Calculated properties

BaMgPt$_{2}$In (I-4m2, #119)
functional: PET-MAD-S 1.6 (machine-learned potential)
mean atomic volume: 23.4 Å³ per atom

Mg$_{2}$Sc$_{2}$Cu$_{3}$Zn (P-4m2, #115)
functional: rev-vdW-DF2
mean atomic volume: 16.4 Å³ per atom